Calculated properties

- CoSr/HfO2 interface: r2SCAN (remark: a learned potential made the glass) separated-electrode WF 2.59 eV, work of separation with slabs frozen at the interface geometry 2.42 J m⁻²
- I-42d CuBS2(110) on P-3m1 Sm2O2S(0001): r2SCAN+rVV10 with HSE06 band edges (remark: 4f levels left out) valence band offset ΔE_v (positive if lower in Sm2O2S) 0.465 eV, conduction band offset ΔE_c (positive if lower in Sm2O2S) -0.732 eV
- R-3m RbHoSe2(10-14)/Pn-3m Cu2O(110): r2SCAN+rVV10 work of interfacial separation 1.08 J m⁻², shortest distance across the interface 2.23 angstrom, interfacial dipole -1.50 eV
- Fm-3m NaI(100) on P4/nmm BaHCl(001): r2SCAN+rVV10 with HSE06 band edges valence band offset ΔE_v (positive if lower in BaHCl) 0.260 eV, conduction band offset ΔE_c (positive if lower in BaHCl) 0.295 eV